Computed values

Within r²SCAN+rVV10, the reaction Si-C + NH3 → Si-NH2 + H-C of one molecule with one Si-C bond in non-crystalline SiCN hydrogenated to 39 at.% H (cell formula Si$_{36}$N$_{22}$C$_{28}$H$_{54}$) (at one 1.85 Å bond picked as typical, with the attacked Si bonded to 1 N and 3 C, and the leaving C to 1 H and 3 Si at angles of 104°, 111° and 116° to the bond, in the product) (remark: the glass is a bond-switching model; other bonds change too) is found to have a Bader charge on the attacked Si atom of 2.89 e, a net Bader charge on the departing C of -1.34 e, an AIM charge on the nitrogen atom from the reactant molecule of -1.64 e and a Bader charge q(H) of the transferred atom of -0.05 e. AsH3 adsorbed on dried amorphous SiO2, with strained, exposed Si and 1.4 free OH per nm² (1.45 nm² cell, gas at 10 Pa) was studied in transition-state theory on ωB97M-V//r²SCAN+rVV10 (remark: not checked against measurements; one patch of a glass that a learned potential made; the slab has a lower form), where its log₁₀ of the equilibrium fractional surface coverage of the undissociated molecule at 250 °C, reactions excluded equals -8.5. a polar Pca2_1 Hf$_{0.5}$Zr$_{0.5}$O$_{2}$(001) slab between the Ti faces of two TiN(111) electrodes shorted together (8 cation planes thick, ordered alloy, rock-salt TiN strained to fit the film, abrupt single-domain model, polarization counted from cubic fluorite, with 1/6 O added for each outermost cation at its top interface, polarized away from the top interface, at the interface that the polarization points toward) was studied in r²SCAN+rVV10 (remark: not checked against measurements; the film became distorted at an interface; the film reconstructed here), where its areal density of O(film)–Ti(electrode) contacts equals 22.7 per nm², its d$_{min}$(O_film–Ti_electrode) equals 2.09 angstrom, its ⟨d⟩ of O(film)–Ti(electrode) contacts equals 2.19 angstrom, its areal density of Hf(film)–Ti(electrode) contacts equals 12.6 per nm², its d$_{min}$(Hf_film–Ti_electrode) equals 2.86 angstrom and its ⟨d⟩ of Hf(film)–Ti(electrode) contacts equals 3.27 angstrom. Ti substituting for Al at the Σ5 (310)[001] symmetric tilt grain boundary in CsCl-type RuAl (one solute atom per 0.84 nm²) was studied in RPBE (remark: not checked against measurements), where its Δ(2γ_int) per solute atom in the Rice-Wang model, solute at its most stable site on either fracture surface (negative = embrittling) equals -0.02 eV. Within PBE0-D3(BJ)/SMD//B3LYP-D4, the aqueous cleavage of the Si-N bond of Si(OH)3-NHSiF3 (a cluster model of silicon nitride) by acid hydrolysis with H3O⁺ (3 further explicit waters, etchant at 1 mol/L, associative path) (remark: this method missed its lab check; probably too high, as the hydronium must stay beside the bond; ωB97M-V's Si-N barriers are far below those from measured etch rates) is found to have a Gibbs free energy of activation ΔG‡ at 25 °C for the greatest climb from the reactants or any previously reached minimum of 82.1 kJ/mol and a log10 of the pseudo-first-order Eyring rate constant per bond in s⁻¹ at 25 °C and 1 mol/L etchant of -1.6. Within harmonic transition-state theory on RPBE//rev-vdW-DF2, breakdown of CHNH already adsorbed on copper (111) into CH* and NH* is found to have a log10 of the forward rate coefficient in s⁻¹ at 200 °C of -5.0, a log10 of the forward rate coefficient in s⁻¹ at 300 °C of -2.0, a log10 of the forward rate coefficient in s⁻¹ at 400 °C of 0.1 and a log10 of the reverse rate constant in s⁻¹ at 300 °C, per site at unit coverages of 5.9. Within scalar-relativistic LDA, the In + Sn system (two neutral atoms in free space) (lowest electronic state found, relative to the separate atoms) (remark: not checked against measurements) is found to have an interaction potential at an internuclear distance of 1.4 Å of 46.49 eV, an interaction potential at an internuclear distance of 1.5 Å of 29.75 eV, an interaction potential at an internuclear distance of 1.6 Å of 18.87 eV, an interaction potential at an internuclear distance of 1.8 Å of 6.915 eV, an interaction potential at an internuclear distance of 2 Å of 1.594 eV and an interaction potential at an internuclear distance of 2.2 Å of -0.716 eV. Within CCSD(T)//ωB97X-D3(BJ), gaseous CoI(CO)2 (name: dicarbonyliodocobalt) (remark: not checked against measurements; a ground state's spin is unsure) is found to have an adiabatic ionization energy of 8.49 eV. V_O filled by one H in low-density amorphous InGaZnO$_{4}$ (mass density 5.24 g/cm³) (mean over sites, Fermi level at the conduction band minimum, against ½O2 and ½H2) was studied in HISS (remark: a learned potential made the glass; not checked against measurements), where its energy of formation for charge state +1 equals 3.88 eV. A Zn atom (bonded to 4 O; 2.49 Å from the defect) at interstitial H (charge +1; as a hydroxyl; nearest metals Zn at 2.5 Å, Zn at 2.5 Å, Zn at 2.5 Å, In at 2.6 Å and In at 2.7 Å) in a-InGaZnO (In:Ga:Zn = 2:1:2) was studied in r2SCAN (remark: not checked against measurements; a learned potential made the glass; the structure isn't a minimum in HSE06; without the cell's charged background, about 0.2 eV higher per unit of positive charge; with the core hole its sign may differ), where its initial-state chemical shift of the Zn 1s binding energy from its mean in the defect-free film equals 0.51 eV and its initial-state ΔBE(Zn 1s) vs. the same atom without the defect equals 0.00 eV. monoclinic Hf$_{0.5}$Zr$_{0.5}$O$_{2}$ (P21/c) missing 1.56% of its O atoms, with the resulting vacancies uncompensated (clamped to the polar phase's (001) plane at 0% biaxial strain, in its own lowest orientation, one quasi-random Hf16Zr16O63 cell) was studied in r²SCAN+rVV10, where its volumetric mass density equals 8.051 g/cm³ and its effective polar-mode frequency equals 352 1/cm. the reaction Co(iPr-amd)* + H* → Co* + HiPr-amd* on Si-terminated CoSi2(111) (HiPr-amd: N,N'-diisopropylacetamidine, iPr-amd: N,N'-diisopropylacetamidinate) was studied in RPBE//rev-vdW-DF2 (remark: the saddle is only one stage's, and another may be higher; DFT didn't follow the whole path), where its transition-state energy relative to the separately adsorbed reactants equals 1.04 eV. Within rev-vdW-DF2, the reaction C2H5* + O* → CH3CH* + OH* on Ni(111) (remark: this method missed its lab check) is found to have a transition-state energy relative to the separately adsorbed reactants of 1.18 eV. The etch step (*Si)2CF2 + F2(g) → (*Si)CF3 + *SiF (F2 breaking the C-Si back bond; once the site has reacted with 1 F2; C in place of the reacting Si atom) on Si(100)-(2×1), with one F on each dimer atom (1.18 nm² cell) was studied in r²SCAN+rVV10, where its zero-point energy difference, product minus isolated reactants equals 0.12 eV. A surface Hf atom (bonded to 6 O, and to N of the adsorbate; 1.2 Å below the adsorbate-free surface's top heavy atom) beside reacted SiH2(NHtBu)2 (split into C4H12NSi (on Hf and O) and C4H10N (on Hf)) on bare monoclinic HfO2(-111) (coverage 0.76 per nm²) was studied in r²SCAN+rVV10 (remark: other products may be lower), where its smallest bond length d(Hf–O) equals 2.09 angstrom, its largest bonded Hf–O distance equals 2.38 angstrom and its Hf–N bond length to the adsorbate equals 2.09 angstrom. Within r2SCAN, O vacancy in the vicinity of the a-InGa$_{3}$Zn$_{2}$O$_{8}$/a-HfO$_{2}$ interface (0.7 Å into the amorphous InGa3Zn2O8 from interface 1, total charge +1, reaction: H in the O vacancy → the vacancy + H on a nearby anion) (remark: one path at one site in one model; not checked against measurements) is found to have an E$_{a}$ (forward) of 0.81 eV, a barrier height for the reverse reaction of 1.09 eV and a ΔE = E$_{final}$ − E$_{initial}$ of -0.29 eV. the Be + Al system (two neutral atoms in free space) (lowest electronic state found, relative to the separate atoms) was studied in scalar-relativistic PBE0 (remark: not checked against measurements), where its interaction potential at an internuclear distance of 0.25 Å equals 857.6 eV, its interaction potential at an internuclear distance of 0.3 Å equals 612.9 eV, its interaction potential at an internuclear distance of 0.35 Å equals 446.5 eV, its interaction potential at an internuclear distance of 0.4 Å equals 328.5 eV, its interaction potential at an internuclear distance of 0.45 Å equals 243.9 eV and its interaction potential at an internuclear distance of 0.5 Å equals 183.1 eV. The reaction SiMe3(NMe2) → SiMe3* + NMe2* (dissociative adsorption) on clean Pt(111) (1.07 nm² cell) was studied in RPBE//r²SCAN+rVV10 (remark: not checked against measurements; its electronic state is in doubt), where its ΔE$_{ads}$ before reaction (negative if bound) equals 0.57 eV, its product energy referenced to the separated reactants equals 0.90 eV and its reaction energy at the most stable site found, from separated reactants to product equals 0.48 eV. Within HSE06, D03 Cu$_{3}$Al (r2SCAN structure) (remark: the lattice has imaginary phonons at 295 K in one or more functionals) is found to have a ρ₀λ product (constant mean free path approximation) of 7.10 ×10⁻¹⁶ Ω m². Within harmonic transition-state theory on optB88-vdW//rev-vdW-DF2, the step in which adsorbed RhCl(PF3)2 and adsorbed H react to give adsorbed Rh(PF3)2 and adsorbed HCl on Rh(211) (remark: the same calculation in rev-vdW-DF2 missed its lab check on barriers; a bond is so stretched that an adsorbate may be little more than its pieces; freeing the products takes more than this barrier; the barrier may be far too high, as the path may not begin at the reactant's lowest pose; probably too high; only an estimate, as no saddle converged; a reactant or product has no intact minimum) is found to have a log10(k$_{f}$/s⁻¹) at 200 °C, per site at unit coverages of 1.9, a log10(k$_{f}$/s⁻¹) at 300 °C, per site at unit coverages of 4.2 and a log10(k$_{f}$/s⁻¹) at 400 °C, per site at unit coverages of 5.8. the gas-phase dissociative ionization e⁻ + HfCpH2 → HfCpH⁺ + H + 2 e⁻ was studied in ωB97M-V//ωB97X-D3(BJ) (remark: not checked against measurements), where its thermodynamic threshold (T = 0 K) equals 9.34 eV. polar orthorhombic (Pca21) ZrO2 with Ba on 3.12% of the cation sites and compensating vacancies on 1.56% of the O sites (stress-free, one quasi-random Zr31BaO63 cell) was studied in PBEsol (remark: not checked against measurements), where its mean optical dielectric constant equals 5.48. Within ωB97M-V/SMD//B3LYP-D4, the third intermediate in the aqueous cleavage of the Si-N bond of SiF3-NHSiH3 (a cluster model of silicon nitride) by HF with acetic acid (3 further explicit waters, etchant at 1 mol/L, its parts already together, associative path; at this point: adduct) is found to have a Wiberg index of the scissile Si–N bond to the leaving group of 0.43, an IAO charge on the central Si atom of 1.98 e, an IAO charge on the leaving N of -0.94 e and a WBI of the newly formed Si–O bond of 0.42. Within ωB97M-V//ωB97X-D3(BJ), the gas-phase reaction HfCp2Cl2 + Si(OH)(NH2)3 → Hf(OSi(NH2)3)Cp2Cl + HCl (second reactant: a molecular model of a silanol on nitride; surface modeled: silicon nitride) (remark: not checked against measurements) is found to have a ΔH$_{rxn}$ at 298 K of 5.6 kJ/mol, a Gibbs free energy of reaction at 100 °C and 1 bar of 23.1 kJ/mol, a Gibbs free energy of reaction at 200 °C and 1 bar of 28.7 kJ/mol, a Gibbs free energy of reaction at 300 °C and 1 bar of 34.5 kJ/mol and a Gibbs free energy of reaction at 400 °C and 1 bar of 40.3 kJ/mol.